Simulation summary

Crystal; Symmetry; Functional; E_form [eV/atom]
tetragonal ordered Cd0.5Zn0.5Se; P-4m2; HSEsol; -0.8